Computed values

- Sb2TeS5 [Cmcm]: r²SCAN+D4 density 3.67 g/cm³, energy above competing phases 115 meV/atom
- yavapaiite-type BaZrP2O8: r²SCAN shear modulus 36 GPa, Young's modulus 91 GPa
- copper mercury indium sulfide Cu2HgIn2S5 [Cm, monoclinic]: r²SCAN density 5.39 g/cm³, energy above competing phases 13 meV/atom, cohesive energy 3.32 eV/atom, states at Fermi level 0.00 per eV per atom
- yttrium iridium germanide Y2IrGe2 [C2/m, monoclinic]: r²SCAN energy of formation -1.02 eV/atom
- Sn12AgSi16P3 [P1, triclinic]: r²SCAN bulk modulus 66 GPa
- ScTi3N4 [Cmmm], dilute Ru solute: LDA heat of solution of Ru 1.38 eV, heat of solution of Ru at saturation 1.38 eV, change of volume by one atom of Ru 0.0 Å³
- YTi2Ga4 [I4/mmm]: r²SCAN largest atomic moment 0.76 μB, magnetisation 0.00 T, size of the spin polarisation at Fermi level 0.00 %, lead of parallel spins over the best other order -14 meV per magnetic atom
- HfGeTe [P4/nmm, tetragonal]: r²SCAN energy of formation -0.76 eV/atom
- potassium zinc oxide K2Zn3O4 [C2/c, monoclinic], (110) face: r²SCAN (remark: may be polar) surface energy 0.94 J/m2
- Zr8In intermetallic [Cmcm, orthorhombic], NM calculation: r²SCAN+rVV10 density 6.81 g/cm³, cohesive energy 5.71 eV/atom, states at Fermi level 0.71 per eV per atom
- FeCo6Zn3 intermetallic [P21/m, monoclinic], (100) face: RPBE adsorption energy of O by RPBE -0.05 eV, adsorption energy of CO by RPBE -1.45 eV, adsorption energy of O less that of CO by RPBE 1.41 eV
- TiWAl6 intermetallic [P4/mmm, tetragonal], (113) face: r²SCAN surface energy 1.79 J/m2
- erbium bismuth telluride ErBiTe3 [R3m, rhombohedral]: r²SCAN+rVV10 (remark: 4f levels left out) computed band gap 1.28 eV
- yttrium cobalt silicide Y2Co3Si [R-3m, rhombohedral], (11-26) face, NM calculation: GGA-PBEsol surface energy 1.73 J/m2
- rhodium antimonide Rh31Sb [Pm-3m, cubic]: r²SCAN density 12.36 g/cm³, energy above competing phases 19 meV/atom, cohesive energy 5.34 eV/atom, states at Fermi level 1.29 per eV per atom
- Ta8Rh [R-3]: r²SCAN shear modulus 64 GPa, Young's modulus 175 GPa
- strontium zirconium nitride SrZrN2 [R-3m, rhombohedral]: r²SCAN bulk modulus 162 GPa
- ordered Sn0.75Ge0.25O2 [Immm, orthorhombic]: HSE computed least direct gap 2.97 eV, density 6.80 g/cm³, energy above competing phases 35 meV/atom
- Sc2CO [R-3m, rhombohedral]: GGA-PBEsol volume 11.7 Å³/atom
- CuPt-ordered InGaP2 [R3m]: r²SCAN+rVV10 density 4.50 g/cm³, energy above competing phases 41 meV/atom, cohesive energy 3.59 eV/atom
- Rb3Tl3Bi2 intermetallic [Cmcm, orthorhombic]: r²SCAN+rVV10 bulk modulus 16 GPa
- La4GeSe3 [I4/mmm, tetragonal], face: (0 0 1): r²SCAN surface energy of the lowest termination of (001) 0.55 J/m², work function of the lowest termination of (001) 2.34 eV
- yttrium cobalt tungsten oxide Y16CoW7O48 [P1, triclinic]: r²SCAN (remark: the magnetic order is undecided) largest atomic moment 1.54 μB, magnetisation 0.04 T, lead of parallel spins over the best other order 0.0 meV per magnetic atom
- thortveitite-type In2Ge2O7(110) surface [C2/m, monoclinic]: the study of adsorption in HSE06 (starting from r²SCAN's structures) adsorption energy of OH by HSE06 2.06 eV
- AgAu3In4Te8 [P1]: r²SCAN+rVV10 elongation of the equilibrium shape 1.28, flatness of the equilibrium shape 1.03, mean surface energy of the equilibrium shape 0.35 J/m², formation energy of a 5 nm particle -0.167 eV per atom, sphericity of the equilibrium shape 0.91
- hafnium silicide Hf3Si2 [P4/mbm, tetragonal]: r²SCAN+rVV10 bulk modulus 152 GPa
- beryllium technetium oxide Be35TcO36 [Cm, monoclinic]: r²SCAN bulk modulus 219 GPa
- SrLaNi8B2 [P6/mmm], interstitial C: r²SCAN binding energy of one added C atom -0.54 eV, volume that one added C atom takes up 9.6 Å³, change of the cell's net moment with one C atom added 0.00 μB
- SrBiO3 [P21/c], (100) surface: r²SCAN ionization energy 3.99 eV
- actinium iron nitride AcFeN2 [P4/nmm, tetragonal]: mBJ computed band gap in mBJ 0.41 eV
- mercury beryllium selenide HgBe2Se3 [Fdd2, orthorhombic]: r²SCAN+rVV10 density 6.18 g/cm³, energy above competing phases 51 meV/atom, cohesive energy 3.42 eV/atom
- Dy2Ni2Cu intermetallic [Immm, orthorhombic], (011) face, NM calculation: r²SCAN surface energy 1.38 J/m2